At the PET-MAD-S 1.6+D3(BJ) (machine-learned potential) level, Sn₂GeSSe₅ (#156) (+3.6% shear strain between [11-20] and [1-100]) shows a lowest optical phonon at the zone centre (negative if imaginary) of 10.08 cm⁻¹.
At the r2SCAN level, Ca₂Cu₂PAs (#187) (-1.6% uniaxial strain along [1-100]) shows a lattice constant a of 4.041 Å, a lattice constant c of 7.957 Å, a density of 4.577 g/cm³, a mean distance to the nearest neighbour of 2.566 Å, a shortest distance from P to its first shell of neighbours of 2.329 Å and a longest distance from P to its first shell of neighbours of 2.352 Å.
According to WC, SiGe (R-3m) (+1.5% biaxial strain in the (0001) plane) has an energy relative to the unstrained cell of 5.587 meV/atom and a mean in-plane stress, positive in tension of 2.747 GPa.
According to DD-RSH-CAM, Sn₃MgO₄ (#38) (+4.5% shear strain between [010] and [100]) has a calculated smallest direct gap of 3.330 eV.
According to r2SCAN, Sn3Pb5O12 (P1) (remark: without LO-TO splitting) has a highest zone-center phonon of 625 cm-1.
At the LAK level, BiSbV₂O₈ (#3) (remark: doubtful: it includes the strain energy of another functional's geometry) shows a formation energy of -2.16 eV/atom.
According to optB88-vdW, Pt4Se3S5 (Pm) (remark: doubtful: the gap is so narrow that the bands may be inverted) has an electron effective mass of 0.24 m_e.
At the PET-OMAD-S (machine-learned potential) level, BaAu₂Zn₂ (#139) (remark: without LO-TO splitting) shows a highest zone-center phonon of 156 cm-1.
At the MACE-MPA-0+D3(BJ) (machine-learned potential) level, BaSrS₂O₈ (#148) shows a shear modulus (Hill average) of 22.12 GPa, a Young's modulus (Hill average) of 56.73 GPa, an elastic constant C11 of 78.03 GPa, an elastic constant C12 of 35.03 GPa, an elastic constant C13 of 33.34 GPa and an elastic constant C33 of 46.70 GPa.
At the PBEsol level, ZrTiZnIn (#99) shows an elastic Debye temperature of 333.6 K.
At the PET-OMat-S (machine-learned potential) level, TiPtAl₂ (#225) shows a shear modulus (Hill average) of 40.63 GPa, a Young's modulus (Hill average) of 110.9 GPa, an elastic constant C11 of 177.0 GPa, an elastic constant C12 of 117.0 GPa, an elastic constant C44 of 49.74 GPa and a Poisson's ratio (Hill average) of 0.365.
According to MACE-MPA-0 (machine-learned potential), Zn₂SnSiN₄ (#82) (+2% biaxial strain in the (001) plane, other dimensions held) has an energy relative to the unstrained cell of 9.499 meV/atom and a mean in-plane stress, positive in tension of 5.995 GPa.
At the r2SCAN level, Cu2HgSiS4 (Pc) (+3% shear strain between [001] and [010]) shows a calculated band gap of 0.98 eV.
According to SCAN, Pb₂SSe (#141) has a volume of 27.7 Å³/atom.
According to PBEsol, Ag₄Se₃S (#6) has a density of states within about 0.4 eV of the Fermi level of 0.394 states/eV per atom and a highest zone-centre vibration of the computed cell of 262.8 cm⁻¹.
At the AM05 level, RhAsS (#29) (remark: doubtful: it includes the strain energy of another functional's geometry) shows a formation energy of -0.65 eV/atom.
According to PBEsol, Au₄Pd₃ (#139) (remark: without LO-TO splitting) has a highest zone-center phonon of 199 cm-1.
At the PBEsol+DMFT level, PdSnF₆ (#148) (+1.5% biaxial strain in the (0001) plane) shows a calculated band gap of 4.07 eV.
At the r2SCAN+D3(BJ) level, Nb₅Ag (#65) shows a density of states within about 0.2 eV of the Fermi level of 0.910 states/eV per atom.
At the r2SCAN level, In₅GaP₆ (#157) shows a formation energy of -0.39 eV/atom.
At the rVV10 level, Ga₂PbBr₆ (#146) shows a volume of 33.2 Å³/atom.
At the PBEsol level, CsCaSb (#129) shows an elastic Debye temperature of 149.7 K.
At the r2SCAN level, Ba₂MgB₂S₆ (#12) shows a static dielectric constant of 12.7.
At the optB88-vdW level, Zr₃Te₂ (#139) shows a density of states within about 0.2 eV of the Fermi level of 0.601 states/eV per atom.